Simulation summary

diamond-cubic Ge (Fd-3m), P on Ge's site next to a vacancy of Ge, net spin 1 μB at charge -2 and 0 μB at charge -3 by HSE06 (remark: less sure for a partly filled level) -> offset ΔQ of the potential energy curve minima for charge states -2 and -3 1.65 amu^½ Å, maximum atomic displacement between charge states -2 and -3 0.06 angstrom
monoclinic hafnium(IV) oxide (P2₁/c, #14), complex of a missing oxygen atom and hafnium-site titanium, 4-fold Hf-coordinated O site, mean distance 2.20 Å, total magnetic moment 1 μB for q = -1 and 2 μB for q = -2 by DD-r²SCAN -> offset ΔQ of the potential energy curve minima for charge states -1 and -2 1.65 amu^½ Å, maximum atomic displacement between charge states -1 and -2 0.15 angstrom
InGaZnO4 (P2/m), Li on Zn's site next to interstitial F, with its cations ordered, net spin 2 μB at charge 0 and 1 μB at charge -1 by DD-r²SCAN (remark: the same atoms are lower as another defect) -> offset ΔQ of the potential energy curve minima for charge states 0 and -1 3.66 amu^½ Å, maximum atomic displacement between charge states 0 and -1 0.23 angstrom
beta-gallium sesquioxide (C2/m, #12), complex of interstitial hydrogen and gallium-site iron, Ga site in a shell of 6 O, mean radius 2.00 Å, charge states +1 and 0 with net moments of 5 μB and 4 μB respectively, the +1 state being metastable by DD-r²SCAN -> offset ΔQ of the potential energy curve minima for charge states +1 and 0 1.86 amu^½ Å, maximum atomic displacement between charge states +1 and 0 0.44 angstrom
Al on Hf's site near the interface of amorphous HfO2 on amorphous Al2O3, 1.1 Å into the amorphous HfO2 from interface 2, at a site bonded to 6 O by HSE06 (remark: one site in one model; includes a wider rearrangement of the stack; involves a charge at which the stack's own anions bond to each other; not converged with the cell's size; this method missed its lab check; includes rebonding) -> total mass-weighted displacement, +1/-1 19.6 amu^½ Å
monoclinic zirconium(IV) oxide (P2₁/c, #14), zirconium-site silver, overall spin moment 1 μB when the defect charge is 0, 0 μB when it is -1 by DD-r²SCAN (remark: one charge is never the lowest (negative U); the same atoms are lower as another defect) -> offset ΔQ of the potential energy curve minima for charge states 0 and -1 2.77 amu^½ Å, maximum atomic displacement between charge states 0 and -1 0.18 angstrom
3C-carborundum, interstitial silicon, overall spin moment 1 μB when the defect charge is +3, 2 μB when it is +2 by HISS (remark: the spin is unsure; depends on the cell's size) -> offset ΔQ of the potential energy curve minima for charge states +3 and +2 0.36 amu^½ Å, maximum atomic displacement between charge states +3 and +2 0.02 angstrom
missing N atom near the interface of a Si₃N₄ film on GaN(1-100), 5.2 Å from interface 2 in a-Si₃N₄, coordinated by 3 Si by HSE06 (remark: one site in one model; its rebonding leaves an atom further out short of a bond; this method missed its lab check; includes rebonding) -> total mass-weighted displacement, +3/+1 10.0 amu^½ Å
missing As atom near the interface of a HfO₂ film on GaAs(110), 5.0 Å deep in GaAs, measured from interface 1 (upper (110) face of GaAs against HfO₂), 4 Ga neighbours by HSE06 (remark: one site in one model; one charge is only metastable; this method missed its lab check) -> total mass-weighted displacement, +3/+1 14.3 amu^½ Å
sapphire (aluminum(III) oxide), complex of interstitial hydrogen and oxygen-site carbon, overall spin moment 1 μB when the defect charge is 0, 0 μB when it is -1 by HISS -> offset ΔQ of the potential energy curve minima for charge states 0 and -1 1.63 amu^½ Å, maximum atomic displacement between charge states 0 and -1 0.59 angstrom
zinc-blende ZnS (F-43m), vacancy of S, net spin 1 μB at charge -1 and 0 μB at charge -2 by HSE06 -> offset ΔQ of the potential energy curve minima for charge states -1 and -2 3.61 amu^½ Å, maximum atomic displacement between charge states -1 and -2 0.20 angstrom
wurtzite aluminium nitride, aluminum-site cobalt, overall spin moment 3 μB when the defect charge is -1, 2 μB when it is -2 by HSE06 -> offset ΔQ of the potential energy curve minima for charge states -1 and -2 1.03 amu^½ Å, maximum atomic displacement between charge states -1 and -2 0.13 angstrom